r2SCAN run on Zr₃HfSn₄S₁₂ in Pm finished: average bond length from Zr to its 6 closest atoms = 2.575 Å, average bond length from Hf to its 6 closest atoms = 2.550 Å
HSE06+D3 run on Pt₄TiZrHf₂S₁₆ in C2/m finished: average bond length from Zr to its 6 closest atoms = 2.544 Å, average bond length from Ti to its 6 closest atoms = 2.427 Å